DFT results

Bi$_{3}$NaO$_{6}$ (space group R3) | r²SCANh | net moment: 0.00 μB/atom
PtMgGe (space group Pnma) | r2SCAN | computed band gap: 0.00 eV
Pt$_{2}$BaS$_{3}$ (space group P4$_{1}$2$_{1}$2) | r2SCAN | density: 7.20 g/cm³ | energy above competing phases: 0 meV/atom | cohesive energy: 4.88 eV/atom
Cs6Ti2O7 (space group P21/c), (101) surface | r2SCAN | surface energy: 0.23 J/m2
ordered Ge$_{2.5}$Si$_{3.5}$As (space group P3m1), temperature: 300 | r²SCAN+D4 | lattice thermal conductivity in its best direction at 300 K by the Boltzmann equation in r2SCAN: 67.04 W/(m K) | mean lattice thermal conductivity with one isotope of each element at 300 K by the Boltzmann equation in r2SCAN: 54.65 W/(m K) | share of the heat-carrying phonons' scattering that is by four-phonon collisions at 300 K by the Boltzmann equation in r2SCAN: 7.4 % | free path beyond which half of the heat is carried at 300 K by the Boltzmann equation in r2SCAN: 271.6 nm | lattice thermal conductivity along a at 300 K by the Boltzmann equation in r2SCAN: 67.04 W/(m K) | lattice thermal conductivity along b at 300 K by the Boltzmann equation in r2SCAN: 67.04 W/(m K)
VIn$_{2}$Te$_{4}$ (space group P-3m1) | HSE06 | computed band gap: 1.13 eV
MoNb$_{2}$Sb$_{3}$Te$_{4}$ (space group I-42m) | r²SCAN+rVV10 | volume: 23.3 Å³/atom
Hf$_{2}$CN (space group R-3m), spin-orbit: if heavy | the Boltzmann equation for a metal (on r²SCAN's electron-phonon coupling, with PBEsol's spin-orbit correction) | phonon-limited resistivity at 300 K: 11.19 μΩ cm | phonon-limited resistivity at 300 K along the best direction in r2SCAN, with any correction for spin-orbit coupling: 10.85 μΩ cm | ratio of the highest to the lowest resistivity by direction in r2SCAN, with any correction for spin-orbit coupling: 1.10 | mean free path of electrons at 300 K in r2SCAN, with any correction for spin-orbit coupling: 9.7 nm | Drude lifetime of the electrons at 300 K in r2SCAN, with any correction for spin-orbit coupling: 9.1 fs | resistivity at 300 K of a square wire 8 nm wide in r2SCAN, with any correction for spin-orbit coupling: 24.8 μΩ cm